Computed values

## Sn2MoO7 (space group P1)
r2SCAN+rVV10 results
ρ: 6.15 g cm⁻³
signed distance to the hull of all other phases (positive above): 20 meV atom⁻¹
cohesive energy (E_coh): 5.28 eV/atom

## YReNSeF2 (space group Immm)
r2SCAN+rVV10 results
ρ: 8.00 g cm⁻³
signed distance to the hull of all other phases (positive above): 308 meV atom⁻¹
cohesive energy (E_coh): 5.70 eV/atom
DOS at the Fermi level: 0.27 per eV per atom

## NiIr5 (space group Pmmn)
r2SCAN meta-GGA results
ρ: 20.62 g cm⁻³
signed distance to the hull of all other phases (positive above): 38 meV atom⁻¹
cohesive energy (E_coh): 6.68 eV/atom
DOS at the Fermi level: 1.17 per eV per atom

## BaMgSn2Se6 (space group P-62m)
r2SCAN meta-GGA results
ρ: 4.75 g cm⁻³
signed distance to the hull of all other phases (positive above): 266 meV atom⁻¹
cohesive energy (E_coh): 3.33 eV/atom

## PtSb2S4 (space group P-3m1)
r2SCAN+rVV10 results
ρ: 6.19 g cm⁻³
signed distance to the hull of all other phases (positive above): 223 meV atom⁻¹
cohesive energy (E_coh): 3.59 eV/atom
DOS at the Fermi level: 0.41 per eV per atom

## LaNbSe4 (space group I-42m)
r2SCAN+rVV10 results
ρ: 5.10 g cm⁻³
signed distance to the hull of all other phases (positive above): 223 meV atom⁻¹
cohesive energy (E_coh): 4.94 eV/atom

## GeV2Se5 (space group P-1)
r2SCAN+rVV10 results
ρ: 5.28 g cm⁻³
signed distance to the hull of all other phases (positive above): 34 meV atom⁻¹
cohesive energy (E_coh): 4.14 eV/atom
DOS at the Fermi level: 0.21 per eV per atom

## GeTeSe4 (space group P1)
r2SCAN+rVV10 results
ρ: 4.59 g cm⁻³
signed distance to the hull of all other phases (positive above): 68 meV atom⁻¹
cohesive energy (E_coh): 2.99 eV/atom

## NaLa2Os3O11 (space group Pn-3)
r2SCAN meta-GGA results
ρ: 8.40 g cm⁻³
cohesive energy (E_coh): 5.78 eV/atom

## FeNiSi (space group Pnma), non-spin-polarized
r2SCAN meta-GGA results
ρ: 7.52 g cm⁻³
cohesive energy (E_coh): 4.83 eV/atom
DOS at the Fermi level: 0.836 per eV per atom

## In3NbS6 (space group C2/m)
r2SCAN+rVV10 results
ρ: 4.66 g cm⁻³
signed distance to the hull of all other phases (positive above): 12 meV atom⁻¹
cohesive energy (E_coh): 4.22 eV/atom

## Al3Si (space group P2_1/m)
r2SCAN meta-GGA results
ρ: 2.64 g cm⁻³
signed distance to the hull of all other phases (positive above): 96 meV atom⁻¹
cohesive energy (E_coh): 3.76 eV/atom
DOS at the Fermi level: 0.35 per eV per atom

## Ti2O3(SO4) (space group Cccm)
r2SCAN meta-GGA results
ρ: 3.06 g cm⁻³
signed distance to the hull of all other phases (positive above): 43 meV atom⁻¹
cohesive energy (E_coh): 5.73 eV/atom

## MnNiAs (space group P4/nmm)
r2SCAN meta-GGA results
ρ: 7.48 g cm⁻³
signed distance to the hull of all other phases (positive above): 10 meV atom⁻¹
cohesive energy (E_coh): 3.99 eV/atom
DOS at the Fermi level: 0.51 per eV per atom

## MgScHfTiO6 (space group R3)
r2SCAN meta-GGA results
ρ: 5.73 g cm⁻³
signed distance to the hull of all other phases (positive above): 71 meV atom⁻¹
cohesive energy (E_coh): 6.80 eV/atom

## TiNbMn4SnSb (space group P4/mmm)
r2SCAN meta-GGA results
ρ: 7.63 g cm⁻³
signed distance to the hull of all other phases (positive above): 53 meV atom⁻¹
cohesive energy (E_coh): 3.90 eV/atom
DOS at the Fermi level: 0.37 per eV per atom

## SrNb (space group Cmcm)
r2SCAN meta-GGA results
ρ: 4.75 g cm⁻³
signed distance to the hull of all other phases (positive above): 832 meV atom⁻¹
cohesive energy (E_coh): 3.28 eV/atom
DOS at the Fermi level: 0.78 per eV per atom

## CaPdO3 (space group Cmcm)
r2SCAN meta-GGA results
ρ: 5.76 g cm⁻³
cohesive energy (E_coh): 4.62 eV/atom

## YIn3O3 (space group P6/mmm)
r2SCAN meta-GGA results
ρ: 5.20 g cm⁻³
signed distance to the hull of all other phases (positive above): 186 meV atom⁻¹
cohesive energy (E_coh): 4.69 eV/atom
DOS at the Fermi level: 0.14 per eV per atom

## Rh(NO2)3 (space group R-3)
r2SCAN meta-GGA results
ρ: 2.88 g cm⁻³
signed distance to the hull of all other phases (positive above): 65 meV atom⁻¹
cohesive energy (E_coh): 3.99 eV/atom

## IrTaNbO7 (space group P2_1/c)
r2SCAN+rVV10 results
ρ: 8.44 g cm⁻³
signed distance to the hull of all other phases (positive above): 22 meV atom⁻¹
cohesive energy (E_coh): 6.66 eV/atom
DOS at the Fermi level: 0.17 per eV per atom

## Au4ZrO4 (space group P1)
r2SCAN meta-GGA results
ρ: 12.07 g cm⁻³
signed distance to the hull of all other phases (positive above): 64 meV atom⁻¹
cohesive energy (E_coh): 4.65 eV/atom
DOS at the Fermi level: 0.12 per eV per atom

## Mn3ReN4 (space group P-43m)
r2SCAN meta-GGA results
ρ: 7.02 g cm⁻³
signed distance to the hull of all other phases (positive above): 36 meV atom⁻¹
cohesive energy (E_coh): 4.97 eV/atom
DOS at the Fermi level: 0.28 per eV per atom

## Zn2AsN3 (space group Imm2)
r2SCAN meta-GGA results
ρ: 5.98 g cm⁻³
signed distance to the hull of all other phases (positive above): 44 meV atom⁻¹
cohesive energy (E_coh): 3.42 eV/atom